Task: estimate the rev-vdW-DF2 result for cyclo[CH(SiI2)CHCHCHCH] adsorbed on Ni/Si-terminated NiSi(010) (axes b < a < c) (remark: a bond is so stretched that an adsorbate may be little more than its pieces).
Answer: nearest surface Ni distance from adsorbate Si 2.21 Å, nearest surface Ni distance from adsorbate I 2.63 Å, nearest surface Si distance from adsorbate C 1.93 Å, nearest surface Ni distance from adsorbate C 2.15 Å, length of the I–Si bond in the adsorbed state 2.49 Å and length of the Si–C bond in the adsorbed state 1.91 Å

Q: What does optB88-vdW//rev-vdW-DF2 give for incoming H atom adsorbed on Ru(0001) with 3.9 C2H5 per nm² already on the surface (in-plane cell area 1.02 nm²) (remark: the same calculation in rev-vdW-DF2 missed its lab check on clean surfaces)?
A: The formation energy referenced to gas-phase H2 is -0.43 eV and the change in adsorption energy relative to the clean surface (positive = weaker binding) is 0.12 eV.

Task: estimate the HSE06 on r²SCAN geometries result for an H atom (of a hydroxyl; nearest O at 0.967 and 2.48 Å; its O has Zn at 1.94 Å (which has 4 O), Zn at 2.08 Å (4 O), Zn at 2.12 Å (4 O)) at interstitial H (charge +1; as a hydroxyl; nearest metals Zn at 2.4 Å, Zn at 2.6 Å, Zn at 2.6 Å, Zn at 2.6 Å and Zn at 2.7 Å) in amorphous Ga-Zn oxide (Ga:Zn = 1:5) (remark: such values missed their lab check, which had only other elements; a learned potential made the glass).
Answer: ²H C_Q 0.299 MHz and asymmetry parameter η of the electric field gradient tensor 0.04

Task: estimate the harmonic transition-state theory on RPBE//rev-vdW-DF2 result for CoO(Me-amd)* → Co(Me-amd)* + O* on Co(0001) (Me-amd: N,N'-dimethylacetamidinate).
Answer: log10 k_fwd (s⁻¹) at 200 °C -0.2, log10 k_fwd (s⁻¹) at 300 °C 2.0, log10 k_fwd (s⁻¹) at 400 °C 3.5 and log10 kb (s⁻¹ per site, unit coverages) at 300 °C 2.6

Q: What does harmonic transition-state theory on rev-vdW-DF2 give for CH3CNCH3* → CH3CNCH2* + H* on Al/Ir-terminated IrAl(110) (remark: this method missed its lab check on barriers; a stray imaginary mode, so a lower structure may lie near)?
A: The log10 k_fwd (s⁻¹) at 200 °C is 2.1, the log10 k_fwd (s⁻¹) at 300 °C is 4.0, the log10 k_fwd (s⁻¹) at 400 °C is 5.4 and the log10 kb (s⁻¹ per site, unit coverages) at 300 °C is 7.0.

Q: What does scalar-relativistic r²SCAN give for the neon–yttrium neutral-atom pair in isolation (minimum-energy electronic state among those found)?
A: The energy gap between the two lowest electronic configurations found at 1.8 Å is 0.26 eV, the energy gap between the two lowest electronic configurations found at 2 Å is 0.06 eV, the energy gap between the two lowest electronic configurations found at 2.2 Å is 0.05 eV, the energy gap between the two lowest electronic configurations found at 2.4 Å is 0.10 eV, the energy gap between the two lowest electronic configurations found at 2.6 Å is 0.12 eV and the energy gap between the two lowest electronic configurations found at 2.8 Å is 0.11 eV.

Q: What does PBEsol give for wurtzite Al0.75Sc0.25N with La on 12.5% of the cation sites (stress-free, one quasi-random Al30Sc12La6N48 cell) (remark: the same calculation in r2SCAN+rVV10 missed its lab check)?
A: The ion-clamped dielectric constant perpendicular to c is 6.00 and the ε∞ parallel to c is 6.21.

Task: estimate the r²SCAN+rVV10 result for a polar tetragonal (P4mm) PbTiO3(001) slab between the (001) faces of two short-circuited platinum electrodes (13 cation planes thick, ending in PbO, fcc Pt strained to fit the film, abrupt single-domain model) (remark: not checked against measurements).
Answer: minimum principal strain of the electrode matched to the film (tensile positive) -1.4 % and principal strain ε_max of the electrode constrained to the film lattice (negative if compressive) -1.4 %

Task: estimate the rev-vdW-DF2 result for the cyclic surface species cyclo[CH2CH2CHCHCH] on the mixed cobalt/silicon-terminated CoSi(100) face.
Answer: net atoms-in-molecules (AIM) charge of the adsorbate -0.69 e, ΔΦ upon adsorption (1 adsorbate per 1.17 nm²) -0.46 eV and highest harmonic wavenumber of the adsorbate 3077 1/cm

Task: estimate the ωB97M-V//ωB97X-D3(BJ) result for gaseous GeMe(OH)3 (name: trihydroxy(methyl)germane).
Answer: proportion of O 2p character in the vertically ionised molecular orbital 69 %, proportion of C 2p character in the vertically ionised molecular orbital 24 % and root-mean-square (RMS) radius of the orbital from which the electron is removed in vertical ionization 2.0 Å

Task: estimate the HSE06 ΔSCF on r²SCAN geometries result for an O atom (neighbours Ga at 1.86 Å (which has 5 O), Ga at 1.87 Å (4 O), Ga at 1.90 Å (5 O); 3.82 Å from the defect) at an O vacancy (charge 0; the missing O was bonded to 3 Ga; nearest metals Ga at 1.5 Å, Ga at 1.8 Å, Ga at 2.1 Å, Ga at 3.2 Å and Ga at 3.5 Å) in a-In-Ga-O (cation ratio In:Ga = 1:5) (remark: not checked against measurements; a learned potential made the glass).
Answer: O 1s chemical shift in binding energy, referenced to the average of all O sites in the defect-free film 0.58 eV

Task: estimate the LAK result for CaPtAl in Pnma, #62 (r2SCAN cell and atomic positions, with c > a > b).
Answer: ballistic-limit conductance per cross-sectional area, current crossing the (111) plane 0.544 ×10¹⁵ S/m²